Simulation summary

According to r²SCAN+rVV10, the etch step (*Si)(*SiH)SiCl2 + HCl(g) → (*Si)SiCl3 + *SiH2 (HCl breaking the Si-Si chain bond; once the site has reacted with 1 HCl) on Si(110), with one H on each top Si atom (1.25 nm² cell) has a Si-Cl distance at the transition state (a bond that the reaction forms) of 2.71 Å, a Si-H distance at the transition state (a bond that the reaction forms) of 1.71 Å, a scissile Cl–H bond length in the transition structure of 1.77 Å, a TS bond distance of the Si–Si bond cleaved in the reaction of 2.73 Å and a lower bound on the imaginary frequency of the transition state of 661 cm⁻¹.
At the r²SCAN+rVV10 level, the etch step (*Ge)(*GeH)(*Si)SiH + HCl(g) → (*GeH)(*Si)SiHCl + *GeH (HCl breaking the Si-Ge back bond) on Si$_{0.5}$Ge$_{0.5}$(100)-(2×1):H (one H per dimer atom) (silicon atom with starting bonds of 1.49 Å to hydrogen, 2.36 Å to silicon and 2.40 and 2.45 Å to germanium, losing the 2.40 Å bond, 1.22 nm² simulation cell) (remark: one random arrangement of the alloy) shows a Si-Cl distance at the transition state (a bond that the reaction forms) of 2.86 Å, a Ge-H distance at the transition state (a bond that the reaction forms) of 1.77 Å, a scissile Cl–H bond length in the transition structure of 1.91 Å, a scissile Si–Ge bond length in the transition structure of 2.81 Å and a lower bound on the imaginary frequency of the transition state of 432 cm⁻¹.
At the r²SCAN+rVV10 level, the etch step (*O)3Si(CH3) + HCl(g) → (*O)3SiCl + CH4(g) (HCl replacing CH3) on α-cristobalite SiO$_2$(101) slab terminated by 4.9 single Si–OH groups per nm² of surface (supercell cross-section 1.63 nm²) shows a Si-Cl distance at the transition state (a bond that the reaction forms) of 2.60 Å, a C-H distance at the transition state (a bond that the reaction forms) of 1.16 Å, a scissile Cl–H bond length in the transition structure of 1.98 Å, a scissile Si–C bond length in the transition structure of 2.25 Å and a lower bound on the imaginary frequency of the transition state of 218 cm⁻¹.
At the r²SCAN+rVV10 level, the reaction Si(nPr)Cl3 → Si(nPr)Cl2* + Cl* (Si(nPr)Cl3 = trichloro(propyl)silane) on bare TiN(100) surface (simulation cell cross-section 1.16 nm²) shows a d$_{TS}$(Si–Cl) of the bond cleaved in the reaction of 3.44 Å, a lower bound on the imaginary frequency of the transition state of 42 cm⁻¹ and a zero-point energy correction to the transition-state energy relative to the separated reactants of 0.01 eV.